First-principles data

## cubic intermetallic Hf2Fe [Fd-3m, No. 227]
r2SCAN results
largest magnetic moment from the spin density integrated over an atomic sphere: 2.15 μ_B
energy difference E_non-AM − EAM between the most stable non-altermagnetic and altermagnetic orders: -60 meV per magnetic atom

## orthorhombic Ba2In3Ge (barium indium germanide) [Pmm2, No. 25]
r2SCAN results
L* (CIELAB colour): 72
CIE 1976 a* coordinate: 8
CIELAB b* (+ yellow, − blue): -2
C*ab: 8

## hexagonal Hf3Ti2As3 (hafnium titanium arsenide) [P6_3/mcm, No. 193]
r2SCAN results
plasma frequency: 2.45 eV
square root of the mean-square Fermi velocity: 2.29 ×10⁵ m/s
bulk resistivity × electron mean free path: 20.1 ×10⁻¹⁶ Ω m²
minimum plasma energy ħω_p: 2.16 eV
largest principal value of ωp: 2.96 eV
resistivity–mean free path product along the best axis: 14.8 ×10⁻¹⁶ Ω m²

## cubic Ba2YRhO6 (barium yttrium rhodium oxide) [Fm-3m, No. 225]
r2SCAN results
minimum Rh–O interatomic distance: 1.96 angstrom
minimum Y–O interatomic distance: 2.21 angstrom
minimum Ba–O interatomic distance: 2.95 angstrom

## Ca3MgSc3Se8 [R-3m]
r2SCAN results
E_form: -2.0 eV atom⁻¹

## monoclinic Ir2B3 (iridium boride) [C2/m, No. 12]
r2SCAN results
density of states at the Fermi level: 0.30 per eV per atom

## hexagonal intermetallic CaRhIn [P-62m, No. 189]
r2SCAN results
G: 29.9 GPa
Young's modulus (Y): 79.9 GPa
negative ratio of transverse to axial strain: 0.34
ρ: 6.62 g cm⁻³
bulk modulus −V(∂P/∂V): 80.6 GPa
universal elastic anisotropy (AU): 0.40

## monoclinic CsGeLuS3 [P2_1/m, No. 11]
r²SCAN+rVV10 shifted to the HSE06 gap results
calculated excess of the optical onset over the energy gap: 0.13 eV
lowest photon energy with direct absorption coefficient α_dir ≥ 10 μm⁻¹: 2.64 eV
α_dir(589 nm): 3.8 per μm
η_max of an ideal 0.5 μm thick solar cell (direct transitions only): 22.0 %

## cubic B7BrMn3O13
r²SCAN+U shifted to the HSE06 gap results
static refractive index n(0): 1.76
electronic dielectric constant: 3.09
n at 589 nm: 1.78
νd: 60
lowest photon energy with direct absorption coefficient α_dir ≥ 1 μm⁻¹: 5.73 eV
calculated excess of the optical onset over the energy gap: 0.31 eV

## orthorhombic HfCuB (hafnium copper boride) [Cmcm, No. 63]
r2SCAN results
average QTAIM atomic volume of Hf: 12.4 Å^3
average QTAIM atomic volume of Cu: 14.4 Å^3
average QTAIM atomic volume of B: 10.3 Å^3

## orthorhombic Rh3B (rhodium boride) [Imm2, No. 44]
r2SCAN results
Rh 4d orbital occupancy per atom: 8.2
barycentre of the filled part of the Rh 4d band referenced to the Fermi energy: -3.00 eV
B 2p orbital occupancy per atom: 2.3
barycentre of the filled part of the B 2p band referenced to the Fermi energy: -4.91 eV

## trigonal BiNiSe (bismuth nickel selenide) [P3m1, No. 156]
r²SCAN+rVV10 results
Bi 6s orbital occupancy per atom: 1.9
barycentre of the filled part of the Bi 6s band referenced to the Fermi energy: -10.92 eV
Bi 6p orbital occupancy per atom: 3.0
barycentre of the filled part of the Bi 6p band referenced to the Fermi energy: -3.09 eV
Ni 3d orbital occupancy per atom: 8.8
barycentre of the filled part of the Ni 3d band referenced to the Fermi energy: -2.00 eV

## trigonal intermetallic NiAuSn2 [P-3m1, No. 164]
r2SCAN results
real dielectric function ε1(633 nm): -6.4
imaginary part of the dielectric function at 633 nm: 20

## rhombohedral Ba7Ti2Ta4O21 (barium titanium tantalum oxide) [R-3m, No. 166]
r2SCAN results
valence-band hole effective mass within the ab plane: 1.9 m_e
hole eff. mass (c direction): 23 m_e

## hexagonal TaFeB (tantalum iron boride) [P-62m, No. 189]
r2SCAN results
average QTAIM atomic volume of Ta: 12.1 Å^3
average QTAIM atomic volume of Fe: 10.7 Å^3
average QTAIM atomic volume of B: 10.1 Å^3

## tetragonal YCr2Si2 (yttrium chromium silicide) [I4/mmm, No. 139]
r2SCAN results
density of states at the Fermi level: 0.43 per eV per atom

## triclinic C21H15NO3 [P-1, No. 2]
r²SCAN+rVV10 results
minimum H–O interatomic distance: 1.00 angstrom
minimum C–H interatomic distance: 1.08 angstrom
minimum C–O interatomic distance: 1.24 angstrom
minimum C–N interatomic distance: 1.34 angstrom
closest C–C contact distance: 1.37 angstrom

## cubic KLi3Mn4F12 (potassium lithium manganese fluoride) [Im-3, No. 204]
r²SCAN+U results
Néel transition temperature: 55 K
magnetic transition temperature (MFA): 76 K
TCW: -75 K
spin-wave bandwidth: 7.9 meV
spin-wave velocity along the fastest direction: 2.7 km s⁻¹

## orthorhombic intermetallic Y6RhIr5 [Cmmm, No. 65]
r2SCAN results
density of states at the Fermi level: 0.28 per eV per atom

## monoclinic Pd2GaSb (palladium gallium antimonide) [P2_1/c, No. 14]
HSE06 results
calculated energy band gap: 0.0 eV

## triclinic C10H28Cl4P4Si [P-1, No. 2]
r²SCAN+rVV10 results
average QTAIM atomic volume of Si: 5.0 Å^3
average QTAIM atomic volume of C: 12.3 Å^3
average QTAIM atomic volume of P: 14.5 Å^3
average QTAIM atomic volume of H: 6.7 Å^3
average QTAIM atomic volume of Cl: 30.6 Å^3

## monoclinic Cu2S3Se [Pm, No. 6]
r2SCAN results
elastic constant C46: -1.0 GPa

## orthorhombic CsK2GaBr4 (cesium potassium gallium bromide) [Cmcm, No. 63]
r²SCAN with spin–orbit coupling results
VB spin splitting: 0.00 meV
k-linear spin-splitting coefficient of the valence band: 0.00 eV Å
conduction-band spin splitting: 0.00 meV
CB spin-splitting coefficient α: 0.00 eV Å

## monoclinic CrIrO4 (chromium iridium oxide) [P2/c, No. 13]
r²SCAN+U results
mean atomic volume: 10 Å³ per atom